Computed values

crystal  case  functional  remark  result
CF3C(OH)=CHC(O)CF3 adsorbed on the bare GaN(10-10) surface  coverage 1.01 per nm², intact  ωB97M-V//r²SCAN+rVV10  not checked against measurements; at best metastable, as a reacted form is lower in r2SCAN+rVV10  adsorption energy (negative if bound) -2.95 eV
near-interfacial oxygen vacancy in the HfO$_{2}$/GaN(0001) system  2.5 Å into the amorphous HfO2 from interface 1, the Ga face, (0001), of GaN against HfO2, total charge +1, reaction: H in the O vacancy → the vacancy + H on a nearby anion  r²SCAN  one path at one site in one model; the end is hardly a minimum; not checked against measurements  reverse barrier 0.03 eV; reaction energy (final less initial state) 2.34 eV
reaction Pt(CH3)3(Cp)* → Pt(CH3)2(Cp)* + CH3* on Si-terminated PtSi(011) (axes b < a < c) precovered with 2.5 H per nm²  1.58 nm² cell  harmonic transition-state theory on optB88-vdW//rev-vdW-DF2  the same calculation in rev-vdW-DF2 missed its lab check on clean surfaces' barriers; only an estimate, as no saddle converged; may be too fast, as any rise to the separated fragments isn't counted  log10 of the forward rate constant in s⁻¹ (200 °C) 8.9; log10 of the forward rate constant in s⁻¹ (300 °C) 9.6; log10 of the forward rate constant in s⁻¹ (400 °C) 10.1
amorphous form of In$_{2}$O$_{3}$  O atom (bonded to 3 In; 2.80 Å from the defect) at an O vacancy holding two H (charge +2; as one H on metal and a hydroxyl; the missing O was bonded to 3 In; nearest metals In at 2.2 Å, In at 2.3 Å, In at 2.4 Å, In at 3.2 Å and In at 3.2 Å)  r²SCAN  such values missed their lab check; a learned potential made the glass  quadrupole coupling C_Q of ¹⁷O 6.08 MHz; field-gradient asymmetry η 0.33
atomic Co adsorbed on Al/Co-terminated CoAl(110) precovered with 4.4 AlCl per nm²  0.91 nm² cell  RPBE//rev-vdW-DF2  the same calculation in rev-vdW-DF2 missed its lab check on clean surfaces; may include the slab's own magnetism; the program warned about an electronic state  change in adsorption energy from the clean surface (positive if weaker) -0.02 eV
polar orthorhombic (Pca21) HfO2 with Si on 3.12% of the cation sites and Ce on 3.12% of the cation sites  stress-free, one quasi-random Hf30SiCeO64 cell  r²SCAN+rVV10  -  volume per cation site 33.22 Å³; mean polar displacement of the anions from their fluorite sites 0.259 Å
additional B atom in a-W$_{2}$N  in one cell, at the highest saddle of the easiest endless path, with nearby atoms W 1.99, W 2.09, W 2.16, W 2.21 Å away, without zero-point energy  RPBE on rescaled r²SCAN geometries  not checked against measurements; the glass itself settled at a site, which makes this unsure; a most stable site has a host atom moved to another place, and a lower one may have been missed; for H in metallic glasses such barriers are mostly above the measured ones; a learned potential made the glass  activation energy of diffusion 3.17 eV
indium gallium oxide (amorphous, 1 In per 2 Ga)  Ga atom (bonded to 6 O; to 4 O without the defect; 3.02 Å from the defect) at an O vacancy holding two H (charge +2; as one H on metal and a hydroxyl; the missing O was bonded to 2 In and 1 Ga; nearest metals Ga at 1.9 Å, In at 2.3 Å, In at 2.4 Å, In at 3.4 Å and Ga at 3.5 Å)  r²SCAN  such values missed their lab check; a learned potential made the glass; includes a lasting rearrangement of the glass; the sign means little, as η is near 1  quadrupole coupling C_Q of ⁷¹Ga -11.0 MHz; field-gradient asymmetry η 0.94
clean Sc$_{2}$O$_{3}$(111) slab with the bixbyite structure  reaction Sc* + H(Me2amd)(g) → Sc(Me2amd)* + H* (on O) (Me2amd = N,N'-dimethylacetamidinate) at a top Sc atom (originally bonded to 5 O), 1.67 nm² cell  rev-vdW-DF2//r²SCAN+rVV10  not checked against measurements; a state may be metastable  reaction energy of the ligand's uptake -1.48 eV
quartz-type germania  defect pair of F replacing O and Y replacing Ge, charge -1, spin 1/2, about C1 symmetry, nucleus: Y with 3 O at 2.06 to 2.09 Å and 1 F at 2.16 Å, part of the defect, 3.11 Å from the atom with the most spin  DD-PBE0 on HSE06 geometries  this charge is never the stable one; the isotropic part lacks core polarization  isotropic ⁸⁹Y hyperfine coupling a -22.6 MHz; axial ⁸⁹Y hyperfine coupling b (A∥ = a + 2b) -2.86 MHz
(CH3)2NNH2(ads) → CH3N(CH2)NH2(ads) + H(ads) on Mo(110) at a CH2CHCH2 precoverage of 2.7 nm⁻²  in-plane cell area 1.12 nm²  RPBE//rev-vdW-DF2  -  activation barrier from the adsorbed reactant 0.90 eV; energy of the transition state less that on the clean surface, both relative to the gas 0.92 eV
Si$_{3}$H$_{8}$(ads) → SiH$_{3}$SiH$_{2}$(ads) + SiH$_{3}$(ads) on the Si-terminated (111) surface of NiSi$_{2}$ at a PF$_{3}$ precoverage of 1.7 nm⁻²  1.15 nm² cell  harmonic transition-state theory on RPBE//rev-vdW-DF2  an adsorbed state may be short-lived; only an estimate, as no saddle converged  log10 of the backward rate constant in s⁻¹ (300 °C, per site at unit coverages) -7.0
bare Ag(111)  ordered monolayer of the alkyne C12H5F17 (R-C≡CH → RCC* + ½ H2, R = 1H,1H,2H,2H-perfluorodecyl), 2.32 molecules per nm², 1 per cell  optB88-vdW on rev-vdW-DF2 geometries  not checked against measurements; noisy by about 0.05 eV  work function of the uncoated surface 4.78 eV
Mn-substituted β-Ga$_{2}$O$_{3}$ (C2/m, Mn on Ga sites, Mn/(Mn+Ga) = 4.17 at.%, 1.6×10²¹ cm⁻³)  periodic array of neutral dopants, site beside 6 O, at the undoped r2SCAN lattice, site symmetry m, no spin-orbit coupling  LAK on r²SCAN geometries  not checked against measurements; another form is close in energy, and other methods may prefer it  calculated mean energy of the second-lowest majority-spin impurity band in the gap (above the valence band edge) 2.81 eV; calculated bottom of the second-lowest majority-spin impurity band in the gap (above the valence band edge) 2.74 eV; calculated top of the second-lowest majority-spin impurity band in the gap (above the valence band edge) 2.87 eV; filling of the second-lowest majority-spin impurity band in the gap 0.0 %; share on Mn of the second-lowest majority-spin impurity band in the gap 66 %; share on Mn's neighbors of the second-lowest majority-spin impurity band in the gap 26 %
indium gallium oxide (amorphous, 1 In per 1 Ga)  O atom (neighbours Ga at 1.84 Å (which has 4 O), In at 2.09 Å (5 O), Ga at 2.19 Å (5 O)), defect-free, quenched sample 8, 1 eV broadening, energy scale calibrated to ZnO's measured peak  r²SCAN with a full core hole  not checked against measurements; a learned potential made the glass  peak cross-section of the O K-edge absorption (1st of 5 peaks) 1.04 Mb; peak cross-section of the O K-edge absorption (2nd of 5 peaks) 0.67 Mb; peak cross-section of the O K-edge absorption (3rd of 5 peaks) 0.65 Mb; peak cross-section of the O K-edge absorption (4th of 5 peaks) 0.71 Mb; peak cross-section of the O K-edge absorption (5th of 5 peaks) 0.54 Mb
reaction Rh(acac)(CO)2* + O* → Rh(CO)2* + CH3C(O)2CHC(CH3)O* on Rh(111)  acac: acetylacetonate  harmonic transition-state theory on rev-vdW-DF2  this method missed its lab check on barriers; a ligand is bound by another atom than usual; the saddle is only one stage's, and another may be higher; DFT didn't follow the whole path  log10 of the backward rate constant in s⁻¹ (300 °C, per site at unit coverages) 8.9